Calculated properties

At the PBEsol level, rutile TiO2 with 1 Sr for Ti and 2 F for O in 8 formula units (lowest arrangement found, stress-free, space group Imm2, the ideal rutile cell's axes a ≤ b, single domain at 0 K and fixed strain) (remark: the same calculation in r2SCAN+rVV10 missed its lab check; undoped rutile TiO2 comes out much too soft) shows a dielectric constant along b between fields of ±1 MV/cm of 37.0, a b-axis induced polarization at E = 1 MV/cm (stiffer bias polarity) of 3.16 μC/cm2, an energy-storage density W at E = 1 MV/cm (E ∥ b, stiffer polarity) of 1.58 J/cm³, a ΔP$_b$ from 0 to 1 MV/cm (E ∥ b, softer sense) of 3.21 μC/cm2 and a volumetric capacitive energy density at 1 MV cm⁻¹ along b, for the field sign giving the larger induced polarization of 1.60 J/cm³.
According to r2SCAN with a full core hole, an O atom (neighbours Zn at 1.98 Å (which has 4 O), In at 2.11 Å (6 O), In at 2.13 Å (6 O), Zn at 2.19 Å (5 O)) in low-density a-InGaZnO$_4$ (ρ = 5.53 g/cm³) (quenched structure 1, no defects, broadening of 1 eV, energy axis shifted so the ZnO peak matches experiment) (remark: such values missed their lab check; a learned potential made the glass) has an onset energy of the oxygen K-edge NEXAFS spectrum at the 0.25 Mb level of 531.49 eV, an O K-edge XAS centroid (528–548 eV) of 538.35 eV, an E$_{peak}$ (O K-edge XAS, peak 1 of 3) of 533.3 eV, an energy position of oxygen K-edge XANES peak 2 of 3 of 535.2 eV and an energy position of peak 3 of 3 in the O K-edge absorption spectrum of 537.9 eV.
At the RPBE on rescaled PBEsol geometries level, the (465) facet of cubic Rh (No. 225) (vicinal to (111), no surface reconstruction) (remark: not checked against measurements) shows an E$_{vac}$ − E$_F$ of 4.76 eV. Experimentally, Rh (Fm-3m) has a work function of 4.98 eV (thermionic).
According to HSE06 on r2SCAN geometries, an In atom (bonded to 6 O; 3.30 Å from the defect) at interstitial H (charge +1; as a hydroxyl; nearest metals Zn at 2.5 Å, In at 2.6 Å, Ga at 2.7 Å, In at 2.8 Å and Zn at 2.9 Å) in non-crystalline In–Ga–Zn oxide with [In]:[Ga]:[Zn] = 1:1:4 (remark: such values missed their lab check, which had only other elements; a learned potential made the glass; the sign means little, as η is near 1) has a ¹¹⁵In quadrupolar coupling constant C_Q of 116 MHz.
According to DD-r2SCAN, a Ni dopant on an In site in bixbyite In$_2$O$_3$ (In site with O coordination number 6 and average bond distance 2.18 Å, supercell moment 0 μB for charge +1, 1 μB for charge 0) (remark: a lower electronic state was found; such values missed their lab check) has a vertical emission energy for radiative electron capture at charge state +1 of 1.13 eV and a vertical optical ionization energy, electron to the conduction band, initial charge state 0 of 3.46 eV.
According to harmonic transition-state theory on RPBE//rev-vdW-DF2, the reaction MoOI3* → MoOI2* + I* on Mo(321) (remark: a pose with a barely broken bond is lower; the barrier may be too low, as DFT didn't follow the whole path) has a log10 of the rate constant of the forward reaction in s⁻¹ at 200 °C of 12.0, a log10 of the rate constant of the forward reaction in s⁻¹ at 300 °C of 12.1 and a log10 of the rate constant of the forward reaction in s⁻¹ at 400 °C of 12.2.
According to rev-vdW-DF2//r2SCAN+rVV10, the reaction [C5H7O2]* + Mo(NtBu)2(NMe2)2 → NMe2* + [C5H7O2]Mo(NtBu)2(NMe2)* (Mo(NtBu)2(NMe2)2 = bis(tert-butylimido)bis(dimethylamido)molybdenum) at a full inhibitor layer of acetylacetone (enol) (bound by Hacac → C5H7O2* + ½ H2; 3.4 per nm²), less one molecule per cell, on bare TiN(100) surface (1.78 nm² supercell) (remark: not checked against measurements; other bonds change too) has a ΔE$_{rxn}$ (separated reactants → adsorbed products) of 0.73 eV.
According to r2SCAN, Pca2_1 HfO$_2$:(Gd,Ce) with 6.25% Gd and 3.12% Ce on the cation sublattice and 1.56% charge-compensating V_O on the O sublattice (no applied stress, random alloy modelled by one Hf$_{29}$Gd$_2$CeO$_{63}$ SQS, single-domain, axis convention: 1 the longest axis, 3 parallel to P on the fluorite-referenced branch) (remark: not checked against measurements) has a piezo coefficient d33 of -1.7 pm/V, a piezo coefficient d31 of -3.1 pm/V, a piezo coefficient d32 of -2.0 pm/V, a piezo coefficient d15 of -2.9 pm/V, a piezo coefficient d24 of 6.9 pm/V and a clamped-film piezoelectric coefficient d33,f along c of -3.27 pm/V.
At the rev-vdW-DF2//r2SCAN+rVV10 level, the reaction HCl(g) → HCl(surface, split or whole) on hydroxylated wurtzite ZnO(0001) with 5.6 nm⁻² bridging OH, dosed to an adsorbed HCl coverage of 5.5 nm⁻² (1.08 nm² surface cell) (remark: not checked against measurements; a rebuilt layer, which a real surface needn't reach; the polar slab has an unscreened field) shows a mean reaction energy between zero coverage and this coverage of -1.85 eV and an interval-averaged reaction energy (coverage from 3.7/nm² to the current coverage) of -1.49 eV.
At the PBEsol level, a random distribution of Ti on the Al sublattice of tetragonal Al$_3$Ti (No. 139) (DO22 structure, 3.1 defects/100 lattice sites = 4% of Al positions) shows a typical Ti–Ti nearest-neighbor distance of 3.32 Å, a typical nearest-neighbor distance from Ti to Al of 2.70 Å and a typical Al–Al nearest-neighbor distance of 2.70 Å.
According to r2SCAN-D4//ωB97X-D3(BJ), the gas-phase silylation Co(tmeda)Cl2 + SiH4 → Co(tmeda)(SiH3)Cl + HCl (tmeda: tetramethylethylenediamine) (remark: not checked against measurements) has a molar reaction enthalpy Δ$_r$H at T = 298 K of 140.6 kJ/mol.
At the HSE06 on r2SCAN geometries level, β-Ga2O3 (C2/m) with Br on 2.78% of the O sites (1.6×10²¹ cm⁻³) (periodic array of neutral dopants, site beside 3 Ga (1 of them tetrahedral), at the undoped r2SCAN lattice, no spin-orbit coupling) (remark: not checked against measurements; forms that distort the whole host were lower) shows a n/N$_D$ of 1.